{"compound": "ε1-Cu₃Ge", "space_group": "Pmmn, no. 59", "system": "(010) in-plane biaxial strain of +3%", "method": "PBEsol+D3(BJ)", "density of states within about 0.2 eV of the Fermi level [states/eV per atom]": 0.281}
{"compound": "rhombohedral Ba₂LaRuO₆", "space_group": "R3̄, no. 148", "method": "SevenNet-0 (machine-learned potential)", "remark": "not the ground state; without LO-TO splitting", "highest zone-center phonon [cm-1]": 698}
{"compound": "tetragonal BaMgAsBr", "space_group": "P4/nmm, no. 129", "system": "(110) in-plane biaxial strain of +2%, no out-of-plane cell relaxation", "method": "PET-OMAD-S (machine-learned potential)", "remark": "without LO-TO splitting", "highest zone-center phonon [cm-1]": 259}
{"compound": "trigonal TiMoSSe₃", "space_group": "P3m1, no. 156", "system": "(0001) in-plane biaxial strain of +0.8%", "method": "HSE06+D3(BJ)", "theoretical band gap [eV]": 0.00}
{"compound": "tetragonal Y₄Fe₄B₃C", "space_group": "I4mm, no. 107", "method": "PET-OMat-S (machine-learned potential)", "remark": "doubtful: it relaxed to a cell whose proportions differ from the given one's by over 8%", "shear modulus (Hill average) [GPa]": 49.31, "Young's modulus (Hill average) [GPa]": 116.5, "highest zone-centre vibration of the computed cell [cm⁻¹]": 561.7, "energy of mixing from YFeB and YFeC in the P4/nmm structure [meV/atom]": 0.968, "Poisson's ratio (Hill average)": 0.181, "longitudinal speed of sound in a polycrystal [km/s]": 4.820}
{"compound": "orthorhombic ordered CdSe₀.₂₅Te₀.₇₅", "space_group": "Amm2, no. 38", "method": "Stillinger-Weber (force field)", "volume [Å³/atom]": 32.3}
{"compound": "orthorhombic Ti₃Ir₂CuGaAl₂", "space_group": "Amm2, no. 38", "method": "SevenNet-l3i5 (machine-learned potential)", "formation energy [eV/atom]": -0.70}
{"compound": "Ba4Bi3SbO10", "space_group": "P1", "method": "r2SCAN", "density [g/cm³]": 7.190, "mean distance to the nearest neighbour [Å]": 2.176, "lattice constant a [Å]": 6.132, "lattice constant b [Å]": 7.364, "lattice constant c [Å]": 7.543, "mean distance from Bi to its 4 nearest neighbours [Å]": 2.227}
{"compound": "cubic Mg₂LuAg", "space_group": "F4̄3m, no. 216", "method": "vdW-DF-C09", "formation energy [eV/atom]": -0.14}
{"compound": "trigonal Al₃AsSb₂", "space_group": "P3m1, no. 156", "method": "LDA", "electron effective mass [m_e]": 0.10}
{"compound": "rhombohedral IrSF", "space_group": "R3m, no. 160", "method": "r2SCAN+rVV10", "volume [Å³/atom]": 15.7}
{"compound": "rhombohedral ordered Cs₀.₅Rb₀.₅H", "space_group": "R3m, no. 160", "method": "MACE-MPA-0 (machine-learned potential)", "bulk modulus [GPa]": 15}